DFT results

Q: What does DFT (r2SCAN) give for the (100) surface of Ca2Au2Al (space group C2/c) (19.7 Å film)?
A: The mean distance to the nearest neighbour is 2.779 Å, the distance between the film's outermost nuclei is 18.18 Å and the shortest distance between two atoms is 2.584 Å.

Q: What does DFT (PBEsol) give for monoclinic Sc3Co2RhPt6 (space group C2/m, No. 12)?
A: The density of states within about 0.4 eV of the Fermi level is 0.896 states/eV per atom, the spin polarisation near the Fermi level is -36.37 %, the shear modulus (Hill average) is 101.6 GPa, the Young's modulus (Hill average) is 261.2 GPa, the highest zone-centre vibration of the computed cell is 275.0 cm⁻¹ and the largest spin moment on one atom is 1.545 μB.

Task: estimate the DFT (PBEsol) result for monoclinic Ca2Mn3FeC4 (space group C2, No. 5).
Answer: mean distance from Fe to its 4 nearest neighbours 1.934 Å and mean distance from Mn to its 4 nearest neighbours 1.927 Å

Q: What does DFT (r2SCAN) give for V_Pb[0] (site 2 of 2) in orthorhombic MgPb4S5 (space group Immm, No. 71) (30-atom simulation cell, with respect to the elemental phases)?
A: The defect formation energy is 2.27 eV.

Q: What does DFT (r2SCAN) give for Ta substituting for Sn in rock-salt SnSe (space group Fm-3m) (1 in 16) (remark: doubtful: the moment doesn't fit the electron count, so bands are partly filled on this k-mesh)?
A: The calculated gap between filled and empty levels is 0.000 eV.

Q: What does rev-vdW-DF2 give for a neutral Ar interstitial in H6CdI2C2N2O2 (space group P-1) (30-atom cell, from the pure elements)?
A: The defect formation energy is 1.01 eV.

Q: What does rVV10 give for Bi_Re (site 1 of 2) in trigonal MoReS2Te2 (space group P3m1, No. 156) (1 in every 6 substituted)?
A: The substitution energy is 0.81 eV.

Q: What does DFT (r2SCAN) give for a (100)-oriented tetragonal Cs2HgSnTe4 surface (space group I-42m, No. 121) (thickness t = 13.5 Å)?
A: The electron affinity is 3.96 eV.

Q: What does optPBE-vdW give for Ag substituting for Ni in ilmenite NiTiO3 (space group R-3) (1 in 8) (remark: not the ground state; doubtful: it includes the strain energy of another functional's geometry)?
A: The substitution energy is 2.20 eV.

Q: What does HISS give for trigonal ZrTaSe2Te2 (space group P-3m1, No. 164)?
A: The density of states within about 0.4 eV of the Fermi level is 0.313 states/eV per atom.

Task: estimate the DFT (r2SCAN) result for a (101)-oriented tetragonal TiNi2Si3 surface (space group I4/mmm, No. 139) (thickness t = 3.7 Å).
Answer: calculated band gap 0.00 eV

Task: estimate the SOGGA result for the (010) surface of Sc3GeTe2 (space group C2/c) (6.0 Å film) (remark: doubtful: it includes the strain energy of another functional's geometry).
Answer: surface energy 1.48 J/m2

Q: What does DFT (PBEsol) give for Bi_S (site 3 of 3) in hexagonal Ga2S3 (1 in every 18 substituted) (remark: doubtful)?
A: The calculated widest gap near the Fermi level is 0.744 eV.
Experiment gives undoped Ga2S3 (Cc) a band gap of 3.2 eV.

Task: estimate the DFT (r2SCAN) result for orthorhombic Mg2GaPN4 (space group Pmn2_1, No. 31).
Answer: bulk modulus 171 GPa

Q: What does DD-RSH-CAM give for Sn_Bi in rhombohedral SrBi2Al2O7 (space group R32, No. 155) (1 in every 8 substituted)?
A: The calculated gap between filled and empty levels is 3.424 eV, the net spin moment of the cell is 1 μB and the largest spin moment on one atom is 0.335 μB.

Task: estimate the DFT (PBEsol) result for the (010) surface of CdZn3S3Se (space group Cm) (9.8 Å film).
Answer: electron affinity 3.86 eV

Q: What does OFR2 give for V_Se[0] (site 5 of 5) in rhombohedral MgZn6Se5Te2 (space group R3m, No. 160) (42-atom simulation cell, with respect to the elemental phases) (remark: doubtful: it includes the strain energy of another functional's geometry)?
A: The defect formation energy is 4.01 eV.

Q: What does hybrid DFT (HSE06) give for a (10-10)-oriented hexagonal CaSb surface (space group P6_3/mmc, No. 194) (thickness t = 12.3 Å)?
A: The calculated band gap is 0.00 eV.

Q: What does hybrid DFT (HSE06) give for In_B (site 2 of 3) in monoclinic AlB5N6 (space group C2, No. 5) (1 in every 20 substituted) (remark: doubtful: the cell isn't fully relaxed)?
A: The substitution energy is 6.33 eV.

Q: What does DFT (r2SCAN) give for a (11-20)-oriented trigonal CoAg3Cu2 surface (space group P3m1, No. 156) (thickness t = 8.2 Å)?
A: The mean distance to the nearest neighbour is 2.524 Å, the distance between the film's outermost nuclei is 7.242 Å and the shortest distance between two atoms is 2.255 Å.

Q: What does r2SCAN+SOC give for monoclinic Sc3Hf9Al23Ga (space group Cm, No. 8)?
A: The density of states within about 0.4 eV of the Fermi level is 0.329 states/eV per atom.

Q: What does SevenNet-l3i5+D3(BJ) (machine-learned potential) give for rhombohedral Cu2SnCl6 (space group R3, No. 146)?
A: The elastic constant C44 is 4.93 GPa and the Poisson's ratio (Hill average) is 0.322.

Q: What does HSE12s give for monoclinic Ta3NbC (space group C2/m, No. 12)?
A: The calculated band gap is 0.00 eV.

Q: What does vdW-DF2 give for a (11-20)-oriented hexagonal MgGa surface (space group P-6m2, No. 187) (thickness t = 9.5 Å) (remark: doubtful: it includes the strain energy of another functional's geometry)?
A: The surface energy is 0.54 J/m2.